Relaxed structures from a DFT study of interstitial Na at the threading edge (a-type) dislocation in AlN (P63mc)

They can include metastable forms and reference structures, such as a clean host or a free molecule. Learned potentials proposed many of the starting structures, and made any amorphous part.

The defect in the dipole's cell (Al340N340Na, charge +1), relaxed in r2SCAN:
681
Lattice="26.4386 0 -0.0002 1.6211 26.9622 -0.0001 0 0 9.9566" pbc="T T T"
Al 21.131 19.094 0.006
Al 18.115 19.393 0.017
Al 15.104 19.543 0.002
Al 24.114 21.71 0
Al 16.792 22.171 0.008
Al 22.107 24.487 0.034
Al 18.657 24.766 0.011
Al 19.67 22.192 0.192
N 9.014 9.05 1.82
N 22.266 16.15 1.829
N 25.149 16.309 1.847
N 23.658 18.894 1.828
N 22.144 0.126 1.906
N 18.872 0.2 1.908
N 25.441 0.207 1.901
N 2.333 0.382 1.898
N 15.531 0.412 1.902
N 5.655 0.567 1.899
N 12.223 0.593 1.902
N 8.944 0.663 1.902
N 20.541 2.81 1.899
N 23.773 2.797 1.897
N 0.602 2.888 1.897
N 17.288 2.914 1.901
N 3.918 3.06 1.897
N 13.973 3.111 1.901
N 7.276 3.281 1.901
N 10.623 3.315 1.903
N 18.992 5.517 1.894
N 22.172 5.456 1.891
N 25.357 5.479 1.891
N 2.14 5.595 1.895
N 15.78 5.658 1.9
N 5.43 5.812 1.903
N 12.488 5.895 1.907
N 8.986 6.236 1.931
N 23.731 8.144 1.881
N 20.667 8.175 1.883
N 26.789 8.219 1.88
N 17.629 8.3 1.885
N 3.358 8.403 1.878
N 14.653 8.504 1.881
N 6.247 8.694 1.856
N 11.794 8.79 1.855
N 22.219 10.85 1.871
N 25.211 10.875 1.87
N 19.243 10.965 1.877
N 1.723 11.053 1.873
N 16.317 11.187 1.882
N 4.627 11.316 1.87
N 13.414 11.413 1.873
N 7.515 11.592 1.857
N 10.509 11.627 1.857
N 23.72 13.522 1.856
N 20.763 13.601 1.865
N 26.643 13.697 1.866
N 17.873 13.882 1.883
N 3.102 13.966 1.873
N 14.949 14.079 1.88
N 6.022 14.201 1.869
N 9.014 14.298 1.868
N 12.013 14.252 1.872
N 1.579 16.621 1.873
N 19.431 16.577 1.886
N 4.512 16.839 1.874
N 16.486 16.757 1.886
N 13.528 16.907 1.882
N 7.503 16.96 1.875
N 10.524 16.981 1.878
N 21.107 19.22 1.873
N 26.412 19.262 1.866
N 18.109 19.418 1.897
N 2.909 19.471 1.877
N 5.931 19.604 1.88
N 12.063 19.647 1.886
N 15.109 19.558 1.892
N 8.994 19.664 1.883
N 24.055 21.728 1.911
N 19.949 22.017 1.927
N 27.384 21.998 1.897
N 4.177 22.179 1.891
N 16.838 22.157 1.904
N 7.368 22.291 1.89
N 10.535 22.325 1.892
N 13.689 22.279 1.897
N 22.1 24.405 1.934
N 25.464 24.469 1.907
N 2.384 24.676 1.898
N 18.697 24.695 1.911
N 5.683 24.85 1.896
N 15.406 24.859 1.903
N 8.937 24.956 1.896
N 12.165 24.96 1.899
Al 22.27 17.859 2.441
Al 22.713 20.402 2.449
Al 22.154 1.946 2.479
Al 18.898 2.019 2.48
Al 25.424 2.014 2.476
Al 2.294 2.176 2.477
Al 15.588 2.211 2.479
Al 5.628 2.368 2.478
Al 12.263 2.402 2.478
Al 8.952 2.478 2.478
Al 20.569 4.614 2.478
Al 23.769 4.6 2.477
Al 0.553 4.684 2.478
Al 17.357 4.718 2.479
Al 3.823 4.848 2.481
Al 14.087 4.904 2.482
Al 7.165 5.065 2.505
Al 10.718 5.115 2.495
Al 19.108 7.316 2.481
Al 22.191 7.253 2.478
Al 25.284 7.275 2.478
Al 1.921 7.386 2.481
Al 16.062 7.454 2.484
Al 4.93 7.579 2.484
Al 13.087 7.657 2.485
Al 7.78 7.89 2.486
Al 10.293 7.96 2.499
Al 23.723 9.932 2.475
Al 20.7 9.965 2.478
Al 26.737 10.009 2.476
Al 17.714 10.098 2.481
Al 3.26 10.199 2.476
Al 14.783 10.306 2.479
Al 6.163 10.474 2.472
Al 11.889 10.558 2.476
Al 9.021 10.748 2.472
Al 22.223 12.624 2.471
Al 25.225 12.649 2.471
Al 19.246 12.75 2.478
Al 1.729 12.842 2.472
Al 16.345 12.99 2.479
Al 4.633 13.105 2.473
Al 13.428 13.197 2.478
Al 7.541 13.343 2.476
Al 10.503 13.374 2.478
Al 23.745 15.271 2.463
Al 20.745 15.364 2.472
Al 26.667 15.474 2.467
Al 17.893 15.687 2.481
Al 3.113 15.758 2.473
Al 14.961 15.868 2.482
Al 6.039 15.973 2.477
Al 12.006 16.023 2.48
Al 9.018 16.065 2.478
Al 25.133 18.067 2.451
Al 1.512 18.412 2.475
Al 19.542 18.402 2.481
Al 16.564 18.545 2.489
Al 4.459 18.622 2.476
Al 7.478 18.739 2.477
Al 13.559 18.689 2.482
Al 10.523 18.76 2.479
Al 25.867 20.986 2.466
Al 2.632 21.237 2.469
Al 18.379 21.185 2.497
Al 15.223 21.341 2.483
Al 5.808 21.383 2.473
Al 8.96 21.446 2.476
Al 12.096 21.431 2.479
Al 23.828 23.545 2.481
Al 20.322 23.723 2.497
Al 27.215 23.779 2.47
Al 16.994 23.946 2.475
Al 4.082 23.962 2.473
Al 7.334 24.078 2.475
Al 10.548 24.116 2.477
Al 13.754 24.07 2.479
Al 22.12 26.258 2.49
Al 25.433 26.292 2.474
Al 2.331 26.469 2.475
Al 18.772 26.488 2.477
Al 5.652 26.644 2.475
Al 15.456 26.658 2.478
Al 8.936 26.755 2.476
Al 12.186 26.761 2.477
N 7.747 7.812 4.342
N 10.321 7.851 4.345
N 9.026 10.718 4.329
N 23.753 15.249 4.335
N 20.722 15.335 4.349
N 22.249 17.807 4.298
N 25.135 18.042 4.313
N 18.897 2.031 4.392
N 22.152 1.957 4.391
N 25.425 2.036 4.386
N 2.295 2.204 4.386
N 15.588 2.235 4.388
N 5.634 2.395 4.391
N 12.263 2.423 4.393
N 8.954 2.499 4.392
N 20.57 4.621 4.382
N 23.767 4.61 4.381
N 0.55 4.701 4.381
N 17.361 4.729 4.385
N 3.82 4.87 4.385
N 14.094 4.921 4.388
N 7.191 5.104 4.393
N 10.716 5.137 4.395
N 19.114 7.311 4.372
N 22.191 7.252 4.371
N 25.28 7.275 4.37
N 1.91 7.38 4.367
N 16.078 7.441 4.371
N 4.903 7.557 4.362
N 13.122 7.627 4.364
N 23.724 9.924 4.363
N 20.696 9.954 4.365
N 26.744 9.997 4.362
N 17.707 10.079 4.368
N 3.269 10.18 4.362
N 14.781 10.283 4.369
N 6.171 10.447 4.354
N 11.888 10.526 4.354
N 22.219 12.611 4.355
N 25.237 12.633 4.353
N 19.228 12.727 4.363
N 1.748 12.822 4.359
N 16.333 12.969 4.371
N 4.651 13.083 4.361
N 13.418 13.176 4.365
N 7.554 13.323 4.352
N 10.5 13.355 4.353
N 26.683 15.455 4.35
N 3.126 15.739 4.363
N 17.884 15.668 4.374
N 14.955 15.853 4.373
N 6.049 15.96 4.361
N 12.002 16.011 4.366
N 9.021 16.054 4.362
N 1.504 18.396 4.364
N 19.536 18.379 4.38
N 16.572 18.54 4.386
N 4.456 18.614 4.368
N 7.477 18.736 4.37
N 13.562 18.684 4.378
N 10.524 18.757 4.372
N 22.68 20.47 4.382
N 25.829 20.999 4.395
N 2.613 21.246 4.384
N 18.372 21.194 4.402
N 15.234 21.346 4.39
N 5.8 21.392 4.38
N 12.101 21.437 4.383
N 8.96 21.454 4.38
N 23.816 23.566 4.416
N 20.32 23.779 4.412
N 27.205 23.802 4.387
N 4.077 23.984 4.385
N 17 23.964 4.393
N 7.334 24.097 4.384
N 10.551 24.13 4.385
N 13.76 24.084 4.389
N 22.117 26.263 4.41
N 25.433 26.313 4.391
N 2.33 26.497 4.388
N 18.77 26.518 4.387
N 5.654 26.671 4.388
N 15.458 26.679 4.392
N 8.94 26.777 4.388
N 12.189 26.78 4.39
Al 5.423 5.823 4.941
Al 12.502 5.905 4.938
Al 8.997 6.296 4.864
Al 9.019 8.991 4.942
Al 22.261 16.118 4.95
Al 23.621 18.834 4.899
Al 24.047 21.724 4.947
Al 18.866 0.234 4.969
Al 22.152 0.155 4.968
Al 25.453 0.243 4.963
Al 2.34 0.416 4.965
Al 15.519 0.452 4.967
Al 5.659 0.594 4.964
Al 12.216 0.619 4.966
Al 8.943 0.685 4.964
Al 20.542 2.833 4.966
Al 23.778 2.822 4.964
Al 0.608 2.918 4.962
Al 17.285 2.943 4.964
Al 3.921 3.091 4.961
Al 13.97 3.141 4.962
Al 7.278 3.313 4.955
Al 10.621 3.34 4.956
Al 18.997 5.529 4.962
Al 22.174 5.469 4.963
Al 25.357 5.494 4.961
Al 2.135 5.61 4.957
Al 15.79 5.671 4.957
Al 23.732 8.145 4.964
Al 20.668 8.172 4.965
Al 26.79 8.216 4.963
Al 17.632 8.291 4.966
Al 3.355 8.391 4.963
Al 14.66 8.486 4.966
Al 6.251 8.663 4.955
Al 11.789 8.749 4.957
Al 22.218 10.838 4.965
Al 19.233 10.947 4.967
Al 25.22 10.863 4.964
Al 1.737 11.035 4.962
Al 16.307 11.164 4.966
Al 4.643 11.292 4.961
Al 13.403 11.387 4.966
Al 7.531 11.562 4.96
Al 10.502 11.597 4.962
Al 23.727 13.501 4.961
Al 20.749 13.575 4.966
Al 26.661 13.675 4.96
Al 3.123 13.941 4.961
Al 17.858 13.854 4.966
Al 14.935 14.054 4.969
Al 6.041 14.178 4.963
Al 12.002 14.231 4.967
Al 9.018 14.28 4.964
Al 25.157 16.283 4.955
Al 19.424 16.536 4.965
Al 1.593 16.594 4.961
Al 16.479 16.734 4.976
Al 4.523 16.82 4.966
Al 7.508 16.948 4.967
Al 13.519 16.889 4.973
Al 10.52 16.969 4.969
Al 21.147 19.117 4.983
Al 26.383 19.227 4.966
Al 18.122 19.395 4.996
Al 2.898 19.455 4.969
Al 15.109 19.545 4.98
Al 5.927 19.598 4.969
Al 12.061 19.641 4.973
Al 8.992 19.66 4.969
Al 27.38 22.01 4.962
Al 4.175 22.191 4.967
Al 16.821 22.173 4.989
Al 7.367 22.301 4.968
Al 10.533 22.333 4.97
Al 13.685 22.286 4.974
Al 22.107 24.436 4.981
Al 25.489 24.507 4.953
Al 2.392 24.707 4.965
Al 18.655 24.75 4.958
Al 5.687 24.875 4.966
Al 15.393 24.884 4.971
Al 8.938 24.974 4.967
Al 12.161 24.977 4.969
Al 19.821 22.132 5.088
N 6.247 8.693 6.835
N 11.794 8.791 6.833
N 9.014 9.05 6.798
N 22.219 10.846 6.85
N 25.212 10.871 6.848
N 4.627 11.315 6.848
N 7.515 11.592 6.835
N 10.509 11.627 6.835
N 23.722 13.511 6.834
N 20.761 13.593 6.843
N 26.647 13.688 6.843
N 6.023 14.201 6.847
N 9.015 14.298 6.847
N 22.266 16.122 6.804
N 25.162 16.284 6.828
N 23.693 18.78 6.751
N 26.416 19.257 6.85
N 22.146 0.12 6.885
N 18.866 0.194 6.888
N 25.445 0.21 6.879
N 2.334 0.383 6.876
N 15.518 0.429 6.878
N 5.656 0.567 6.877
N 12.219 0.597 6.88
N 8.942 0.665 6.88
N 20.541 2.808 6.876
N 23.773 2.795 6.875
N 0.603 2.889 6.875
N 17.287 2.914 6.879
N 3.918 3.061 6.876
N 13.969 3.116 6.878
N 7.276 3.281 6.879
N 10.621 3.317 6.881
N 18.992 5.516 6.873
N 22.172 5.455 6.869
N 25.357 5.478 6.869
N 2.141 5.594 6.873
N 15.78 5.658 6.878
N 5.43 5.812 6.881
N 12.486 5.897 6.886
N 8.985 6.236 6.909
N 23.731 8.143 6.859
N 20.667 8.173 6.861
N 26.79 8.217 6.858
N 17.629 8.3 6.863
N 3.359 8.402 6.856
N 14.653 8.504 6.86
N 1.725 11.05 6.851
N 19.242 10.962 6.855
N 16.317 11.187 6.86
N 13.414 11.414 6.851
N 17.874 13.883 6.862
N 3.103 13.965 6.851
N 14.95 14.08 6.858
N 12.014 14.253 6.851
N 1.582 16.619 6.851
N 19.437 16.58 6.865
N 4.514 16.839 6.853
N 16.49 16.761 6.865
N 13.53 16.908 6.86
N 7.504 16.96 6.853
N 10.524 16.981 6.856
N 21.144 19.218 6.865
N 18.121 19.429 6.876
N 2.914 19.472 6.855
N 5.933 19.604 6.858
N 12.064 19.647 6.865
N 15.112 19.559 6.87
N 8.995 19.664 6.861
N 24.051 21.716 6.88
N 27.393 22.002 6.869
N 19.928 22.081 6.873
N 4.18 22.18 6.868
N 16.829 22.168 6.884
N 7.369 22.291 6.868
N 10.535 22.326 6.87
N 13.686 22.281 6.873
N 22.083 24.386 6.911
N 25.494 24.481 6.876
N 2.39 24.678 6.876
N 18.628 24.748 6.866
N 5.685 24.851 6.874
N 15.393 24.866 6.88
N 8.937 24.957 6.875
N 12.162 24.961 6.877
Al 6.164 10.474 7.45
Al 22.223 12.619 7.45
Al 25.227 12.643 7.449
Al 23.751 15.257 7.442
Al 26.678 15.459 7.447
Al 22.273 17.816 7.422
Al 25.165 18.031 7.44
Al 22.875 20.254 7.367
Al 25.894 20.986 7.439
Al 2.638 21.238 7.446
Al 23.898 23.58 7.414
Al 20.185 23.84 7.388
Al 22.154 1.944 7.455
Al 18.899 2.019 7.457
Al 25.426 2.016 7.455
Al 2.295 2.177 7.455
Al 15.581 2.222 7.457
Al 5.628 2.368 7.456
Al 12.26 2.405 7.456
Al 8.951 2.479 7.456
Al 20.569 4.613 7.456
Al 23.768 4.599 7.455
Al 0.553 4.684 7.456
Al 17.357 4.719 7.457
Al 3.823 4.848 7.459
Al 14.085 4.907 7.46
Al 7.165 5.065 7.483
Al 10.716 5.117 7.474
Al 19.108 7.316 7.459
Al 22.191 7.252 7.457
Al 25.284 7.274 7.457
Al 1.922 7.385 7.459
Al 16.061 7.454 7.462
Al 4.931 7.579 7.462
Al 13.086 7.659 7.464
Al 7.781 7.89 7.464
Al 10.294 7.961 7.477
Al 23.723 9.93 7.453
Al 20.7 9.963 7.456
Al 26.739 10.006 7.454
Al 17.713 10.097 7.459
Al 3.261 10.197 7.454
Al 14.783 10.307 7.458
Al 11.889 10.559 7.454
Al 9.021 10.749 7.45
Al 19.245 12.746 7.457
Al 1.733 12.837 7.451
Al 16.345 12.991 7.457
Al 4.635 13.104 7.451
Al 13.429 13.198 7.456
Al 7.542 13.343 7.454
Al 10.504 13.375 7.456
Al 20.742 15.353 7.451
Al 17.896 15.69 7.458
Al 3.116 15.757 7.452
Al 14.963 15.87 7.46
Al 6.041 15.973 7.455
Al 12.007 16.024 7.458
Al 9.019 16.065 7.456
Al 1.522 18.411 7.452
Al 19.556 18.408 7.455
Al 4.463 18.622 7.454
Al 16.571 18.55 7.466
Al 7.479 18.739 7.455
Al 13.561 18.689 7.46
Al 10.524 18.759 7.457
Al 18.378 21.211 7.451
Al 15.219 21.343 7.457
Al 5.81 21.383 7.451
Al 8.961 21.446 7.454
Al 12.094 21.432 7.457
Al 27.231 23.781 7.451
Al 4.085 23.963 7.452
Al 16.967 23.956 7.456
Al 7.334 24.079 7.453
Al 10.546 24.116 7.455
Al 13.748 24.071 7.457
Al 22.121 26.25 7.457
Al 25.442 26.301 7.453
Al 2.334 26.471 7.453
Al 18.748 26.522 7.454
Al 5.653 26.644 7.453
Al 15.449 26.665 7.455
Al 8.936 26.756 7.454
Al 12.184 26.762 7.455
Na 21.774 22.225 8.331
N 22.191 7.252 9.35
N 25.281 7.275 9.348
N 1.91 7.38 9.346
N 16.078 7.441 9.35
N 4.903 7.557 9.34
N 13.122 7.628 9.343
N 7.747 7.811 9.32
N 10.321 7.852 9.323
N 23.724 9.925 9.341
N 20.696 9.954 9.344
N 26.744 9.997 9.341
N 17.707 10.079 9.347
N 3.269 10.18 9.341
N 14.781 10.283 9.347
N 6.171 10.447 9.332
N 11.888 10.526 9.333
N 9.026 10.718 9.307
N 22.219 12.612 9.334
N 25.237 12.633 9.332
N 19.228 12.727 9.342
N 1.748 12.823 9.338
N 16.332 12.968 9.349
N 4.651 13.083 9.339
N 13.417 13.176 9.343
N 7.554 13.323 9.33
N 10.5 13.355 9.331
N 23.752 15.249 9.314
N 20.723 15.336 9.328
N 26.683 15.455 9.33
N 3.127 15.738 9.341
N 6.05 15.959 9.34
N 12.001 16.011 9.344
N 9.021 16.054 9.34
N 22.261 17.809 9.283
N 25.128 18.049 9.306
N 1.507 18.394 9.34
N 4.457 18.613 9.347
N 7.477 18.735 9.348
N 22.764 20.453 9.309
N 18.896 2.037 9.368
N 22.153 1.96 9.367
N 25.424 2.034 9.365
N 2.295 2.204 9.364
N 15.588 2.237 9.368
N 5.634 2.395 9.369
N 12.263 2.423 9.372
N 8.954 2.499 9.371
N 20.571 4.623 9.36
N 23.768 4.611 9.359
N 0.55 4.7 9.359
N 17.361 4.73 9.363
N 3.82 4.87 9.363
N 14.094 4.921 9.367
N 7.191 5.104 9.371
N 10.716 5.137 9.374
N 19.114 7.311 9.351
N 17.882 15.666 9.351
N 14.953 15.852 9.351
N 19.528 18.375 9.351
N 16.568 18.539 9.362
N 13.559 18.682 9.355
N 10.523 18.757 9.351
N 25.856 21.002 9.368
N 2.618 21.246 9.362
N 18.341 21.196 9.369
N 15.219 21.344 9.365
N 5.801 21.392 9.358
N 12.097 21.437 9.361
N 8.959 21.454 9.358
N 23.79 23.544 9.36
N 20.305 23.761 9.358
N 27.202 23.803 9.369
N 4.076 23.985 9.364
N 17.004 23.967 9.378
N 7.334 24.097 9.363
N 10.551 24.13 9.364
N 13.76 24.085 9.369
N 22.114 26.277 9.381
N 25.428 26.308 9.371
N 2.33 26.497 9.366
N 18.77 26.522 9.368
N 5.654 26.671 9.366
N 15.458 26.681 9.37
N 8.94 26.777 9.366
N 12.189 26.78 9.368
Al 8.997 6.296 9.842
Al 18.865 0.246 9.95
Al 22.153 0.164 9.948
Al 25.452 0.242 9.944
Al 2.34 0.417 9.943
Al 15.517 0.454 9.95
Al 5.659 0.594 9.942
Al 12.216 0.62 9.945
Al 8.942 0.685 9.942
Al 20.543 2.836 9.945
Al 23.778 2.824 9.943
Al 0.607 2.918 9.941
Al 17.284 2.946 9.943
Al 3.921 3.091 9.939
Al 13.97 3.141 9.941
Al 7.278 3.313 9.933
Al 10.621 3.34 9.934
Al 18.997 5.53 9.941
Al 22.174 5.47 9.941
Al 25.357 5.495 9.939
Al 2.135 5.61 9.935
Al 15.789 5.671 9.936
Al 5.423 5.823 9.92
Al 12.502 5.905 9.917
Al 23.732 8.145 9.942
Al 20.668 8.173 9.943
Al 26.79 8.216 9.942
Al 17.632 8.292 9.945
Al 3.355 8.391 9.942
Al 14.66 8.486 9.944
Al 6.251 8.663 9.933
Al 11.788 8.749 9.936
Al 9.019 8.991 9.92
Al 22.218 10.839 9.943
Al 19.233 10.947 9.946
Al 25.22 10.863 9.942
Al 1.737 11.035 9.941
Al 16.307 11.164 9.945
Al 4.643 11.292 9.939
Al 13.402 11.387 9.944
Al 7.531 11.562 9.938
Al 10.501 11.597 9.94
Al 23.727 13.502 9.94
Al 20.75 13.576 9.945
Al 26.66 13.676 9.94
Al 3.124 13.941 9.94
Al 17.857 13.853 9.944
Al 14.934 14.054 9.947
Al 6.041 14.178 9.941
Al 12.001 14.231 9.946
Al 9.017 14.28 9.942
Al 22.262 16.118 9.933
Al 25.156 16.284 9.934
Al 19.42 16.533 9.943
Al 1.594 16.593 9.94
Al 4.524 16.82 9.945
Al 7.508 16.948 9.945
Al 10.52 16.969 9.947
Al 23.621 18.844 9.928
Al 26.391 19.227 9.945
Al 2.9 19.455 9.949
Al 5.928 19.598 9.948
Al 8.992 19.66 9.948
Al 27.393 22.012 9.949
Al 4.177 22.192 9.947
Al 7.367 22.301 9.947
Al 10.532 22.333 9.948
Al 25.48 24.504 9.947
Al 2.392 24.708 9.946
Al 5.687 24.875 9.945
Al 8.937 24.975 9.945
Al 12.16 24.978 9.948
Al 16.477 16.733 9.954
Al 13.518 16.888 9.951
Al 12.059 19.641 9.951
Al 13.677 22.286 9.954
Al 15.392 24.887 9.954
